First-principles data

Within r2SCAN+D4, alpha-GeS is found to have a calculated excess of a free layer's least direct gap over its band gap of 0.00 eV, a depth of a free layer's highest filled level below the vacuum's of 5.32 eV, a step in the vacuum level across a free layer of 0.00 eV, a calculated excess of a free layer's band gap over the crystal's of 0.68 eV and a net moment of a free layer of 0 μB per nm².

Within r2SCAN+rVV10, NaOH in Cmc21, orthorhombic is found to have a calculated excess of a free layer's least direct gap over its band gap of 0.00 eV, a depth of a free layer's highest filled level below the vacuum's of 4.34 eV, a step in the vacuum level across a free layer of 0.00 eV, a calculated excess of a free layer's band gap over the crystal's of -0.88 eV and a net moment of a free layer of 0 μB per nm².

MgAl2Te4 in R-3m, rhombohedral was studied in r2SCAN+rVV10, where its calculated excess of a free layer's least direct gap over its band gap equals 0.04 eV, its depth of a free layer's highest filled level below the vacuum's equals 4.67 eV, its step in the vacuum level across a free layer equals 0.00 eV, its calculated excess of a free layer's band gap over the crystal's equals 0.14 eV and its net moment of a free layer equals 0 μB per nm².

ThNI in P4/nmm, tetragonal was studied in r2SCAN+rVV10, where its calculated excess of a free layer's least direct gap over its band gap equals 0.09 eV, its depth of a free layer's highest filled level below the vacuum's equals 6.18 eV, its step in the vacuum level across a free layer equals 0.00 eV, its calculated excess of a free layer's band gap over the crystal's equals 0.07 eV and its net moment of a free layer equals 0 μB per nm².

TaS2Br2 in P-1 was studied in r2SCAN+rVV10, where its calculated excess of a free layer's least direct gap over its band gap equals 0.02 eV, its depth of a free layer's highest filled level below the vacuum's equals 5.64 eV, its step in the vacuum level across a free layer equals 0.00 eV, its calculated excess of a free layer's band gap over the crystal's equals 0.21 eV and its net moment of a free layer equals 0 μB per nm².

Mo2O5Cl2 in P-1, triclinic was studied in r2SCAN+D4, where its calculated excess of a free layer's least direct gap over its band gap equals 0.18 eV, its depth of a free layer's highest filled level below the vacuum's equals 8.57 eV, its step in the vacuum level across a free layer equals 0.00 eV, its calculated excess of a free layer's band gap over the crystal's equals 0.03 eV and its net moment of a free layer equals 0 μB per nm².